Calculated properties

optPBE-vdW gives Mg2Hg2Zn3CuS8 (Pm) an electronic DOS in a window of about ±0.4 eV centered on the Fermi energy of 0.308 states/eV per atom.
PBEsol gives CaCoRuSiGe (P4mm) an electronic DOS in a window of about ±0.4 eV centered on the Fermi energy of 0.656 states/eV per atom.
r2SCAN+rVV10 gives AlGa3Sn4Se4 (Pm) (same cell size and shape as AlGa3Sn4Te4) an electronic DOS in a window of about ±0.4 eV centered on the Fermi energy of 0.144 states/eV per atom.
PBEsol gives Ni9PdSn2 (P4/mmm) an electronic DOS in a window of about ±0.4 eV centered on the Fermi energy of 1.249 states/eV per atom, a spin polarisation near the Fermi level of -21.82 % and a maximum atom-resolved spin moment of 0.469 μB.
LDA predicts that Cu3AlGa2Te6 (Cm) (Cm order with 40% unlike pairs) has an electronic DOS in a window of about ±0.4 eV centered on the Fermi energy of 0.185 states/eV per atom.
BEEF-vdW predicts that Co5Al6 (Immm) has an electronic DOS in a window of about ±0.4 eV centered on the Fermi energy of 0.479 states/eV per atom.
r2SCAN+SOC predicts that Ag4Co3IrTe8 (R-3m) ((0001)-plane biaxial strain: -3%, cell clamped out of plane) has an electronic DOS in a window of about ±0.4 eV centered on the Fermi energy of 0.356 states/eV per atom.
PBEsol predicts that Ta4GaB (P4/mcc) has an electronic DOS in a window of about ±0.4 eV centered on the Fermi energy of 0.479 states/eV per atom.
r2SCAN+rVV10 gives MnGeSe4 (C2/m) (ISPIN = 1) an electronic DOS in a window of about ±0.4 eV centered on the Fermi energy of 0.917 states/eV per atom and an energy relative to the FM-initialized state of 1693 meV per Mn atom.
LDA predicts that SnSi4C (P3m1) has an electronic DOS in a window of about ±0.4 eV centered on the Fermi energy of 0.249 states/eV per atom.
r2SCAN+rVV10 gives CdI2-type FeBr2 (P-3m1) (↑↑↓ spin order) an electronic DOS in a window of about ±0.4 eV centered on the Fermi energy of 0.855 states/eV per atom, a spin polarisation near the Fermi level of -28.30 %, a maximum atom-resolved spin moment of 3.552 μB and a total energy with respect to the ferromagnetically initialised state of 90.02 meV per Fe atom. Experiment gives FeBr2 (P-3m1) an ordered moment of 4.2 μB (for Fe, 4.2 K).
LDA gives W2VSnS8 (Imm2) an electronic DOS in a window of about ±0.4 eV centered on the Fermi energy of 0.321 states/eV per atom, a spin polarisation near the Fermi level of 11.31 % and a maximum atom-resolved spin moment of 0.728 μB.
PBEsol predicts that Bi3RuSc2O9 (P-3m1) (same cell size and shape as Bi3RuFe2O9) has an electronic DOS in a window of about ±0.4 eV centered on the Fermi energy of 0.336 states/eV per atom, a spin polarisation near the Fermi level of -27.35 % and a maximum atom-resolved spin moment of 0.546 μB.
N12 predicts that EuMg2 (P6/mmm) has an electronic DOS in a window of about ±0.4 eV centered on the Fermi energy of 1.432 states/eV per atom, a spin polarisation near the Fermi level of 50.73 % and a maximum atom-resolved spin moment of 6.713 μB.
HSE06 predicts that MnCo5Tl6 (Cmmm) ((001)-plane biaxial strain: +2%, cell clamped out of plane) has an electronic DOS in a window of about ±0.4 eV centered on the Fermi energy of 0.364 states/eV per atom, a spin polarisation near the Fermi level of -12.04 %, a maximum atom-resolved spin moment of 4.669 μB, a strain energy of 5.894 meV/atom and a half-trace of the in-plane stress tensor (compression negative) of 1.765 GPa.
r2SCAN+D3(BJ) gives C6H14AgN4O12 (P-1) (+2% biaxial strain in the (001) plane, other dimensions held) (remark: doubtful: the average over energy may be far from the value at the Fermi level itself, and can even change the other way) an electronic DOS in a window of about ±0.4 eV centered on the Fermi energy of 0.086 states/eV per atom.
r2SCAN+rVV10 predicts that CH4Bi2O (P-42_1m) (at p = 3 GPa) has an electronic DOS in a window of about ±0.4 eV centered on the Fermi energy of 0.171 states/eV per atom.
r2SCAN+SOC predicts that TiNb11 (Cmmm) has an electronic DOS in a window of about ±0.4 eV centered on the Fermi energy of 1.415 states/eV per atom.
HISS predicts that Sc2Co4SnGe (P4/nmm) has an electronic DOS in a window of about ±0.4 eV centered on the Fermi energy of 0.336 states/eV per atom, a spin polarisation near the Fermi level of -50.33 % and a maximum atom-resolved spin moment of 1.864 μB.
PBEsol gives Mn2Rh5Cu (I4/mmm) (remark: not the ground state) an electronic DOS in a window of about ±0.4 eV centered on the Fermi energy of 1.244 states/eV per atom and a maximum atom-resolved spin moment of 2.997 μB.
r2SCAN gives Al3S4 (Fd-3m) an electronic DOS in a window of about ±0.4 eV centered on the Fermi energy of 0.233 states/eV per atom and a relative energy E_rel (reference: C2/m structure) of -43.50 meV/atom.
r2SCAN+SOC gives Zr3TiSb4 (P-6m2) (P-6m2 ordered phase, 50% dissimilar pairs) an electronic DOS in a window of about ±0.4 eV centered on the Fermi energy of 0.555 states/eV per atom.
r2SCAN+rVV10 predicts that HfZr2Pt4Ge4 (Immm) (remark: doubtful: the average over energy may be far from the value at the Fermi level itself, and can even change the other way) has an electronic DOS in a window of about ±0.4 eV centered on the Fermi energy of 0.303 states/eV per atom.
r2SCAN gives CoNi3Si8 (Cmmm) (+2.25% biaxial strain in the (010) plane, other dimensions held) an electronic DOS in a window of about ±0.4 eV centered on the Fermi energy of 0.191 states/eV per atom and a half-trace of the in-plane stress tensor (compression negative) of 7.464 GPa.